Simulation summary

CeRu2As2 in I4/mmm | PET-OMat-S (machine-learned potential) | arithmetic mean of the Voigt and Reuss shear moduli 53.82 GPa | VRH Young's modulus 137.9 GPa | second-order elastic constant C11 201.6 GPa | second-order elastic constant C12 91.52 GPa | second-order elastic constant C13 72.04 GPa | second-order elastic constant C33 117.3 GPa
ordered Ge0.5Sn0.5Se0.25Te0.75 in C2/m | MACE-MPA-0 (machine-learned potential) | arithmetic mean of the Voigt and Reuss shear moduli 22.43 GPa | VRH Young's modulus 56.82 GPa | isotropic Poisson ratio (VRH) 0.266 | longitudinal sound velocity v_l (polycrystalline) 3.393 km s⁻¹ | transverse elastic wave velocity in the polycrystal 1.915 km s⁻¹ | θ_D^el 207.2 K
GeSSe in P63mc | rev-vdW-DF2 | arithmetic mean of the Voigt and Reuss shear moduli 20.17 GPa | VRH Young's modulus 51.30 GPa | second-order elastic constant C11 116.5 GPa | second-order elastic constant C12 47.83 GPa | second-order elastic constant C13 18.82 GPa | second-order elastic constant C33 28.04 GPa
SrCuSe2 in P4/mmm | SevenNet-0 (machine-learned potential) | arithmetic mean of the Voigt and Reuss shear moduli 10.69 GPa | VRH Young's modulus 29.72 GPa | second-order elastic constant C11 89.44 GPa | second-order elastic constant C12 52.85 GPa | second-order elastic constant C13 20.33 GPa | second-order elastic constant C33 59.59 GPa
MgCd5S2Te4 in P3m1 | PET-OMat-S (machine-learned potential) | arithmetic mean of the Voigt and Reuss shear moduli 13.41 GPa | VRH Young's modulus 36.07 GPa | second-order elastic constant C11 57.00 GPa | second-order elastic constant C12 31.21 GPa | second-order elastic constant C13 26.43 GPa | second-order elastic constant C33 65.70 GPa
Au4Sn2BiSb in P2 | PET-MAD-S 1.6 (machine-learned potential) | arithmetic mean of the Voigt and Reuss shear moduli 12.30 GPa | VRH Young's modulus 35.19 GPa | maximum zone-centre vibrational frequency of the computational cell 131.8 cm^-1 | total energy with respect to the I4/mmm-ordered phase 0.210 meV atom⁻¹ | isotropic Poisson ratio (VRH) 0.430 | longitudinal sound velocity v_l (polycrystalline) 2.909 km s⁻¹
Pd7AuIn4 in P-6m2 | PET-OMat-S (machine-learned potential) | arithmetic mean of the Voigt and Reuss shear moduli 24.54 GPa | VRH Young's modulus 69.02 GPa | second-order elastic constant C11 186.9 GPa | second-order elastic constant C12 136.1 GPa | second-order elastic constant C13 67.65 GPa | second-order elastic constant C33 196.8 GPa
LiScHf2O6 in R3, on the lattice of LiScPb2O6 | SevenNet-0+D3(BJ) (machine-learned potential) | arithmetic mean of the Voigt and Reuss shear moduli 68.87 GPa | VRH Young's modulus 166.8 GPa | second-order elastic constant C11 206.4 GPa | second-order elastic constant C12 64.08 GPa | second-order elastic constant C13 46.28 GPa | second-order elastic constant C33 153.0 GPa
ordered Na2Li2Hf0.5Ti0.5O4 in P-1 | MACE-MPA-0 (machine-learned potential) | arithmetic mean of the Voigt and Reuss shear moduli 43.20 GPa | VRH Young's modulus 107.0 GPa | isotropic Poisson ratio (VRH) 0.238 | longitudinal sound velocity v_l (polycrystalline) 5.849 km s⁻¹ | transverse elastic wave velocity in the polycrystal 3.429 km s⁻¹ | θ_D^el 495.7 K
ordered In0.5Al0.5P0.5As0.5 in P3m1 | PBEsol | arithmetic mean of the Voigt and Reuss shear moduli 33.60 GPa | VRH Young's modulus 86.63 GPa | second-order elastic constant C11 115.9 GPa | second-order elastic constant C12 48.35 GPa | second-order elastic constant C13 36.97 GPa
CrAg5 in Cmmm | MACE-MPA-0 (machine-learned potential) | arithmetic mean of the Voigt and Reuss shear moduli 30.31 GPa | VRH Young's modulus 81.61 GPa | isotropic Poisson ratio (VRH) 0.346 | longitudinal sound velocity v_l (polycrystalline) 3.748 km s⁻¹ | transverse elastic wave velocity in the polycrystal 1.817 km s⁻¹ | θ_D^el 232.7 K
MnFe4Pt2Ni in P2/m, P2/m order | MACE-MPA-0 (machine-learned potential) | arithmetic mean of the Voigt and Reuss shear moduli 74.56 GPa | VRH Young's modulus 194.8 GPa | maximum zone-centre vibrational frequency of the computational cell 250.8 cm^-1 | total energy with respect to the Pmmm-ordered phase 11.11 meV atom⁻¹ | isotropic Poisson ratio (VRH) 0.306 | longitudinal sound velocity v_l (polycrystalline) 4.798 km s⁻¹
Ag6CdGa in P4/mmm, on the lattice of Ag6ZnGa | PET-MAD-S 1.6 (machine-learned potential) | arithmetic mean of the Voigt and Reuss shear moduli 25.34 GPa | VRH Young's modulus 69.83 GPa | second-order elastic constant C11 110.0 GPa | second-order elastic constant C12 86.67 GPa | second-order elastic constant C13 87.76 GPa | second-order elastic constant C33 112.4 GPa
Zr3Au5 in P4/mmm | PET-OMat-S (machine-learned potential) | arithmetic mean of the Voigt and Reuss shear moduli 28.96 GPa | VRH Young's modulus 81.12 GPa | second-order elastic constant C11 150.2 GPa | second-order elastic constant C12 142.1 GPa | second-order elastic constant C13 112.5 GPa | second-order elastic constant C33 186.9 GPa
Ti3Mo2Al in P4/mmm | EAM (force field) (remark: doubtful: it relaxed to a cell whose proportions differ from the given one's by over 8%) | arithmetic mean of the Voigt and Reuss shear moduli 53.56 GPa | VRH Young's modulus 141.2 GPa | second-order elastic constant C11 196.3 GPa | second-order elastic constant C12 104.5 GPa | second-order elastic constant C13 110.1 GPa | second-order elastic constant C33 140.3 GPa
WNb5Al2 in P-4m2 | PET-OMat-S (machine-learned potential) | arithmetic mean of the Voigt and Reuss shear moduli 56.66 GPa | VRH Young's modulus 152.0 GPa | second-order elastic constant C11 252.3 GPa | second-order elastic constant C12 113.4 GPa | second-order elastic constant C13 118.6 GPa | second-order elastic constant C33 231.9 GPa
Ni4In3Sn3 in P3m1 | PET-OMat-S (machine-learned potential) | arithmetic mean of the Voigt and Reuss shear moduli 28.06 GPa | VRH Young's modulus 75.97 GPa | second-order elastic constant C11 115.1 GPa | second-order elastic constant C12 78.30 GPa | second-order elastic constant C13 71.31 GPa | second-order elastic constant C33 109.3 GPa
K2Se5 in C2/m | r2SCAN | arithmetic mean of the Voigt and Reuss shear moduli 10.68 GPa | VRH Young's modulus 27.21 GPa | isotropic Poisson ratio (VRH) 0.274 | longitudinal sound velocity v_l (polycrystalline) 2.986 km s⁻¹ | transverse elastic wave velocity in the polycrystal 1.667 km s⁻¹
Mn5Co6Ge in Immm | PET-OMat-S (machine-learned potential) | arithmetic mean of the Voigt and Reuss shear moduli 93.32 GPa | VRH Young's modulus 245.1 GPa | isotropic Poisson ratio (VRH) 0.313 | longitudinal sound velocity v_l (polycrystalline) 6.390 km s⁻¹ | transverse elastic wave velocity in the polycrystal 3.333 km s⁻¹ | θ_D^el 491.2 K
UAgGa in P63/mmc | SevenNet-0 (machine-learned potential) | arithmetic mean of the Voigt and Reuss shear moduli 27.26 GPa | VRH Young's modulus 72.00 GPa | second-order elastic constant C11 124.2 GPa | second-order elastic constant C12 75.84 GPa | second-order elastic constant C13 36.27 GPa | second-order elastic constant C33 84.30 GPa
MgFe6As4 in P-6m2 | PET-OMat-S (machine-learned potential) | arithmetic mean of the Voigt and Reuss shear moduli 67.75 GPa | VRH Young's modulus 178.3 GPa | second-order elastic constant C11 260.4 GPa | second-order elastic constant C12 102.8 GPa | second-order elastic constant C13 133.1 GPa | second-order elastic constant C33 199.4 GPa
CdHg3Se4 in R3m | r2SCAN | arithmetic mean of the Voigt and Reuss shear moduli 13.90 GPa | VRH Young's modulus 38.18 GPa | second-order elastic constant C11 74.39 GPa | second-order elastic constant C12 41.23 GPa | second-order elastic constant C13 36.07 GPa | second-order elastic constant C33 78.33 GPa
SbCr2AlO6 in R3 | HSE06 | arithmetic mean of the Voigt and Reuss shear moduli 88.11 GPa | VRH Young's modulus 230.9 GPa | second-order elastic constant C11 341.6 GPa | second-order elastic constant C12 168.7 GPa | second-order elastic constant C13 142.2 GPa | second-order elastic constant C33 259.6 GPa
zircon-type YbVO4 | PBEsol (remark: 4f levels left out) | arithmetic mean of the Voigt and Reuss shear moduli 58.16 GPa | VRH Young's modulus 154.9 GPa | second-order elastic constant C11 277.9 GPa | second-order elastic constant C12 60.91 GPa | second-order elastic constant C13 95.58 GPa